DFT results

rev-vdW-DF2//r2SCAN+rVV10 predicts that the etch step *HfBr + HBr(g) → *HfBr-Br + H (on 1 O), where Br is shared with Hf (HBr splitting its H-Br bond; once the site has reacted with 1 HBr) on pristine monoclinic HfO2(-111) (1.31 nm² cell) (remark: not checked against measurements; the saddle may be that of another motion) has an Ea from an intermediate of 0.37 eV and a transition-state energy relative to the separated reactants of -0.33 eV.

rev-vdW-DF2//r2SCAN+rVV10 gives the etch step (*O)Si(CH3)3 + HF(g) + H2O(g) → *OH + H2O(g) + SiF(CH3)3(g) (HF breaking the last Si-O back bond, with H2O as the proton's relay) on α-cristobalite SiO2(101) with 2.4 OSiMe3 and 2.4 OH per nm² (1.63 nm² cell) (remark: r2SCAN+rVV10 missed its lab check on barriers) a barrier height measured from the adsorbed state of 1.66 eV, a transition-state energy relative to the separated reactants of 0.27 eV and a backward barrier from the adsorbed product state of 1.63 eV.

DD-RSH-CAM predicts that a P-on-Se substitution (P_Se) in cubic MgSe4Zn3 (space group P-43m, no. 215) (an ordered alloy) (remark: a charge may not be stable; a further charge may be stable; this method missed its lab check) has a most positive thermodynamically stable charge state of 5 e.

PBEsol at r2SCAN's lattice gives S on a lattice site paired with an interstitial Ni atom (S_Si–Ni_i) in diamond cubic silicon (space group Fd-3m, no. 227) (charge 0, Cs symmetry) a S–Ni bond length at the defect (64-site supercell, single k-point) of 2.199 Å.

rev-vdW-DF2 predicts that WOCl4 adsorbed on bare Mo(110) (coverage 0.89 per nm², intact) (remark: the same calculation in r2SCAN+rVV10 missed its lab check; partly dissociated, with a bond stretched by over 18%; at best metastable, as a reacted form is lower in r2SCAN+rVV10) has an adsorption energy, negative when adsorption is favourable of -5.05 eV.

HSE06 on r2SCAN geometries predicts that an In atom (bonded to 4 O; to 5 O without the defect; 2.67 Å from the defect) at an O vacancy holding one H (charge -1; as H on metal; the missing O was bonded to 3 In and 1 Zn; nearest metals In at 2.0 Å, In at 2.0 Å, Zn at 2.3 Å, In at 2.7 Å and Zn at 3.2 Å) in amorphous indium gallium zinc oxide with an atomic ratio of In:Ga:Zn = 4:2:3 (remark: such values missed their lab check, which had only other elements; a learned potential made the glass; it may ionize in a larger cell; metals trap two of the electrons, and in HSE06 such forms are almost never as stable as charge +1; the sign means little, as η is near 1) has a quadrupole coupling constant C_Q of ¹¹⁵In of -114 MHz.

r2SCAN predicts that As on a lattice site paired with Sn on a lattice site (As_Ge–Sn_Ge) in germanium-I (at the measured lattice, charge +1) has an average partial charge from Bader analysis of 3 germanium atoms 3.1 Å away from the defect center of 0.12 e, an average partial charge from Bader analysis of 3 germanium atoms 3.2 Å away from the defect center of -0.09 e, an average partial charge from Bader analysis of 5 germanium atoms 4.2 Å away from the defect center of 0.00 e and an average partial charge from Bader analysis of 6 germanium atoms 5.1 Å away from the defect center of 0.01 e.

RPBE gives Ir migration along the hcp Ru (10-12)[1-210] symmetric tilt GB (remark: the same calculation in r2SCAN missed its lab check) an activation energy for diffusion along [1-210] (including any defect formation energy) of 3.55 eV, an activation energy for diffusion along [10-1-1] (including any defect formation energy) of 3.97 eV, a minimum activation energy over directions, referenced to bulk diffusion of -1.47 eV and a Qgb − Qv + E_seg (minimum over directions, E_seg < 0 for segregation) of -1.44 eV.

RPBE at r2SCAN's lattice predicts that a Sc-on-Zr substitution paired with a Si-on-Zr substitution (Sc_Zr–Si_Zr) in monoclinic zirconium oxide (space group P21/c, no. 14) (charge -1, C1 symmetry, local vibrational mode: the highest of 3) (remark: its lab check passed, but had no case like this) has a harmonic vibrational frequency of 865 cm⁻¹.